Calculated properties

HSE06//r2SCAN+rVV10 run on diamond(100)-(2×1), with one H on each dimer atom, after replacing 7.9 H per nm² by F, reaction H(surface) + 1/2 F2(g) → F(surface) + 1/2 H2(g), A = 1.01 nm² per surface cell (remark: r2SCAN+rVV10 missed its lab check on metals) finished: mean reaction energy (from zero up to this coverage) = -1.98 eV
r2SCAN+rVV10 run on GaN (0001) face bearing NH₃ on one in four first-layer Ga atoms and NH₂ on all the others, once Br has displaced 8.6 NH₂/nm², reaction NH2(surface) + HBr(g) → Br(surface) + NH3(g), A = 1.05 nm² per surface cell (remark: not checked against measurements; a rebuilt layer, which a real surface needn't reach; the polar slab has an unscreened field) finished: mean reaction energy (from zero up to this coverage) = -0.63 eV
HSE06//r2SCAN+rVV10 run on initially bare monoclinic ZrO2(-111), after replacing 6.8 O per nm² by 2 Br each, reaction O(surface) + 2 HBr(g) → 2 Br(surface) + H2O(g), 1.33 nm² cell (remark: not checked against measurements; a rebuilt layer, which a real surface needn't reach) finished: mean reaction energy (from 5.3 per nm² up to this coverage) = 0.14 eV